DFT results

Na_1 on Mo(110) | transition-state theory on RPBE with r2SCAN+rVV10's prefactor (remark: the same calculation in r2SCAN+rVV10 missed its lab check on barriers; only a scale, as the barrier is under 3 kT) | hop frequency per pathway in the easiest direction at 25 °C: 2.7e+11 s⁻¹ | hop frequency per pathway in the easiest direction at 100 °C: 3.6e+11 s⁻¹ | hop frequency per pathway in the easiest direction at 250 °C: 5e+11 s⁻¹ | hop frequency per pathway in the easiest direction at 400 °C: 6.1e+11 s⁻¹
a single Ti adatom on Cu(100) under 1.5% of biaxial tension | transition-state theory on RPBE with r2SCAN+rVV10's prefactor (remark: not checked against measurements) | hop frequency per pathway in the easiest direction at 25 °C: 65000 s⁻¹ | hop frequency per pathway in the easiest direction at 100 °C: 2.3e+06 s⁻¹ | hop frequency per pathway in the easiest direction at 250 °C: 1.4e+08 s⁻¹ | hop frequency per pathway in the easiest direction at 400 °C: 1.3e+09 s⁻¹
individual tungsten adatom on a two-monolayer pseudomorphic ruthenium film on Rh(111) | transition-state theory on PBEsol (remark: not checked against measurements; the added element's arrangement is assumed) | hop frequency per pathway in the easiest direction at 25 °C: 31 s⁻¹ | hop frequency per pathway in the easiest direction at 100 °C: 4700 s⁻¹ | hop frequency per pathway in the easiest direction at 250 °C: 1.5e+06 s⁻¹ | hop frequency per pathway in the easiest direction at 400 °C: 3.6e+07 s⁻¹
B_1 on Ru(101̄0) | transition-state theory on r2SCAN+rVV10 with PBEsol's prefactor (remark: this method missed its lab check on barriers; the slab's magnetism may be an artefact) | hop frequency per pathway in the easiest direction at 25 °C: 0.71 s⁻¹ | hop frequency per pathway in the easiest direction at 100 °C: 300 s⁻¹ | hop frequency per pathway in the easiest direction at 250 °C: 300000 s⁻¹ | hop frequency per pathway in the easiest direction at 400 °C: 1.4e+07 s⁻¹
Na/TiN(111) (single adatom, 1 ML NH adsorbed at next-layer N sites) | transition-state theory on RPBE with r2SCAN+rVV10's prefactor (remark: the same calculation in r2SCAN+rVV10 missed its lab check on barriers; an idealized termination) | hop frequency per pathway in the easiest direction at 25 °C: 3.7e+08 s⁻¹ | hop frequency per pathway in the easiest direction at 100 °C: 2.5e+09 s⁻¹ | hop frequency per pathway in the easiest direction at 250 °C: 2.3e+10 s⁻¹ | hop frequency per pathway in the easiest direction at 400 °C: 7.9e+10 s⁻¹
a single Ag adatom on two layers of pseudomorphic Ag on Pt(111) | transition-state theory on PBEsol (remark: not checked against measurements; the added element's arrangement is assumed; only a scale, as the barrier is under 3 kT) | hop frequency per pathway in the easiest direction at 25 °C: 2.2e+11 s⁻¹ | hop frequency per pathway in the easiest direction at 100 °C: 3.1e+11 s⁻¹ | hop frequency per pathway in the easiest direction at 250 °C: 4.7e+11 s⁻¹ | hop frequency per pathway in the easiest direction at 400 °C: 5.9e+11 s⁻¹
individual Ta adatom on W(110) at +1.5% (tensile) in-plane biaxial strain | transition-state theory on r2SCAN+rVV10 (remark: not checked against measurements) | hop frequency per pathway in the easiest direction at 25 °C: 0.15 s⁻¹ | hop frequency per pathway in the easiest direction at 100 °C: 59 s⁻¹ | hop frequency per pathway in the easiest direction at 250 °C: 56000 s⁻¹ | hop frequency per pathway in the easiest direction at 400 °C: 2.5e+06 s⁻¹
a single Ag adatom on monolayer 1T-ZrS2 | transition-state theory on PBEsol with r2SCAN+rVV10's prefactor (remark: the same calculation in r2SCAN+rVV10 missed its lab check on barriers) | hop frequency per pathway in the easiest direction at 25 °C: 4.8e+07 s⁻¹ | hop frequency per pathway in the easiest direction at 100 °C: 4e+08 s⁻¹ | hop frequency per pathway in the easiest direction at 250 °C: 4.5e+09 s⁻¹ | hop frequency per pathway in the easiest direction at 400 °C: 1.7e+10 s⁻¹
lone Ag adatom on 1.5% biaxially compressed Ta(110) | transition-state theory on PBEsol with r2SCAN+rVV10's prefactor (remark: not checked against measurements) | hop frequency per pathway in the easiest direction at 25 °C: 1.7e+07 s⁻¹ | hop frequency per pathway in the easiest direction at 100 °C: 1.6e+08 s⁻¹ | hop frequency per pathway in the easiest direction at 250 °C: 2e+09 s⁻¹ | hop frequency per pathway in the easiest direction at 400 °C: 7.9e+09 s⁻¹
a single Cr adatom on Al(110) | transition-state theory on PBEsol with r2SCAN+rVV10's prefactor (remark: the same calculation in r2SCAN+rVV10 missed its lab check on barriers; the adatom is metastable, as it's lower once it enters or rearranges the surface) | hop frequency per pathway in the easiest direction at 25 °C: 71000 s⁻¹ | hop frequency per pathway in the easiest direction at 100 °C: 2.5e+06 s⁻¹ | hop frequency per pathway in the easiest direction at 250 °C: 1.4e+08 s⁻¹ | hop frequency per pathway in the easiest direction at 400 °C: 1.3e+09 s⁻¹
one adsorbed In atom on the bare (100) surface of TaC | transition-state theory on RPBE with r2SCAN+rVV10's prefactor (remark: the same calculation in r2SCAN+rVV10 missed its lab check on barriers; only a scale, as the barrier is under 3 kT) | hop frequency per pathway in the easiest direction at 400 °C: 5.5e+10 s⁻¹
individual Ag adatom on Ir(111) at +1.5% (tensile) in-plane biaxial strain | transition-state theory on RPBE with r2SCAN+rVV10's prefactor (remark: not checked against measurements; only a scale, as the barrier is under 3 kT) | hop frequency per pathway in the easiest direction at 100 °C: 8e+10 s⁻¹ | hop frequency per pathway in the easiest direction at 250 °C: 1.8e+11 s⁻¹ | hop frequency per pathway in the easiest direction at 400 °C: 2.8e+11 s⁻¹